Calculated properties

With rVV10, we obtain for Te substituting for Br in CuAs7PS7Br (P21/c) (1 in 4) a substitutional energy of 2.1 eV.
Calculations on a Rb dopant on a K site in ordered K0.5Na0.5SrCl3 (R3) (1-in-4 replacement) with DFT (PBEsol) yield a substitutional energy of 0.0 eV.
Calculations on the point defect Sb_Bi in BiCaS2Cl (C2/m, No. 12) (site fraction 1/6) with r2SCAN meta-GGA yield a substitutional energy of 0.3 eV.
With PET-OMat-S (machine-learned potential), we obtain for the point defect Bi_Ge (site 1 of 2) in Y8Ge5Te (I-4, No. 82) (site fraction 1/10) a substitutional energy of 0.5 eV.
Calculations on the point defect S_N (site 2 of 2) in TaCrN (tantalum chromium nitride) (P31m, No. 157) (site fraction 1/9) with r2SCAN+rVV10 yield a substitutional energy of 0.8 eV.
Calculations on the point defect Pt_Mg in cubic magnesium nitride (site fraction 1/24) with rev-vdW-DF2 (remark: doubtful: it includes the strain energy of another functional's geometry) yield a substitutional energy of 3.6 eV.
With r2SCAN+D3(BJ), we obtain for As substituting for P in PNO (I212121) (1 in 12) (remark: doubtful: it includes the strain energy of another functional's geometry) a substitutional energy of 3.4 eV.
Calculations on the point defect Br_O in copper(II) oxide (CuO) (P42/mmc, No. 131) (site fraction 1/16) with r2SCAN+rVV10 yield a substitutional energy of 2.7 eV.
Calculations on the point defect Sn_P in Ni2BaP2O8 (R-3, No. 148) (site fraction 1/8) with r2SCAN meta-GGA (remark: not the ground state; doubtful: it includes the strain energy of another functional's geometry) yield a substitutional energy of 6.3 eV.
Calculations on the point defect Cd_In in HInO2 (P213, No. 198) (site fraction 1/8) with r2SCAN+rVV10 yield a substitutional energy of 3.3 eV.
With r2SCAN+D3(BJ), we obtain for the point defect Si_Se (site 4 of 4) in niobium diselenide (NbSe2) (P-6m2, No. 187) (site fraction 1/24) a substitutional energy of 2.8 eV.
Calculations on the point defect In_Si (site 2 of 3) in La2TiIr3Si4 (lanthanum titanium iridium silicide) (C222, No. 21) (site fraction 1/12) with r2SCAN meta-GGA yield a substitutional energy of 1.5 eV.
Calculations on In substituting for Sn (site 4 of 6) in Pd6NiAu2Sn6 (P3m1) (1 in 18) with r2SCAN meta-GGA yield a substitutional energy of -0.3 eV.
Calculations on Si substituting for P in epsilon-VPO5 (Cc) (1 in 4) with DFT (PBEsol) yield a substitutional energy of 1.1 eV.
With r2SCAN+D3(BJ), we obtain for Br substituting for S (site 2 of 3) in Cu2CdSiS4 (Pmn21) (1 in 16) a substitutional energy of 2.0 eV.
With r2SCAN meta-GGA, we obtain for a vanadium substitutional on chromium in Sc2CrC2 (scandium chromium carbide) (C2/m, No. 12) (site fraction 1/6) a substitutional energy of -0.5 eV.
Calculations on the point defect Ta_Hf in intermetallic HfRhPtAl (I-4m2, No. 119) (site fraction 1/8) with r2SCAN-L yield a substitutional energy of 1.3 eV.
With TPSS, we obtain for the point defect Cl_O (site 3 of 3) in Y2ZrO5 (yttrium zirconium oxide) (C2/c, No. 15) (site fraction 1/20) (remark: doubtful: it includes the strain energy of another functional's geometry) a substitutional energy of 4.2 eV.
Calculations on the point defect Ge_Fe in FeLiSi2O6 pyroxene (C2/c, No. 15) (site fraction 1/4) with DFT (PBEsol) (remark: not the ground state; doubtful: two programs disagree under PBEsol) yield a substitutional energy of -1.2 eV.
Calculations on the point defect Sc_La in LaY2AlO6 (lanthanum yttrium aluminum oxide) (Pmn21, No. 31) (site fraction 1/4) with PET-OMat-S (machine-learned potential) yield a substitutional energy of -0.5 eV.
With r2SCAN meta-GGA, we obtain for the point defect K_Na (4-fold site) in intermetallic Na10SrSn12 (I-43m, No. 217) (site fraction 1/20) a substitutional energy of -0.1 eV.
Calculations on the point defect Ge_Pt in isoferroplatinum (Pt3Fe) (site fraction 1/24) with DFT (PBEsol) (remark: not the ground state) yield a substitutional energy of -0.1 eV.
With DFT (PBEsol), we obtain for Mo substituting for W (10-fold site) in WAl4 (Cm) (1 in 6) a substitutional energy of -0.5 eV.
With DFT (PBEsol), we obtain for Bi substituting for Cu in CuInTe2 (I-42d) (1 in 8) (remark: doubtful) a substitutional energy of 2.1 eV.
With r2SCAN meta-GGA, we obtain for I substituting for Cl in Rb2NbCl6 (Fm-3m) (1 in 24) a substitutional energy of 1.2 eV.
With r2SCAN meta-GGA, we obtain for Ga substituting for Ge (site 1 of 2) in Ge3Si3N8 (P3) (1 in 6) a substitutional energy of 1.2 eV.
With r2SCAN+D3(BJ), we obtain for the point defect As_N in NbSrNO2 (Ima2, No. 46) (site fraction 1/6) a substitutional energy of 3.6 eV.
With r2SCAN meta-GGA, we obtain for Fe substituting for Mg in MgLa2GeO6 (R-3) (1 in 4) a substitutional energy of 3.8 eV.
Calculations on the point defect Ge_Sn in Sr2SnF8 (strontium tin fluoride) (C2/m, No. 12) (site fraction 1/4) with DFT (PBEsol) yield a substitutional energy of 0.1 eV.
Calculations on the point defect Ta_Ir in A15 IrNb3 (site fraction 1/8) with r2SCAN meta-GGA yield a substitutional energy of 1.9 eV.
With HSE06 hybrid DFT, we obtain for the point defect Ta_Pb (site 1 of 2) in lead tetroxide (Pb3O4) (Pbam, No. 55) (site fraction 1/12) (remark: doubtful: it includes the strain energy of another functional's geometry) a substitutional energy of -6.9 eV.
Calculations on the point defect P_S (3-fold site) in Al5S8 (aluminum sulfide) (F-43m, No. 216) (site fraction 1/32) with mBEEF (remark: doubtful: it includes the strain energy of another functional's geometry) yield a substitutional energy of -0.4 eV.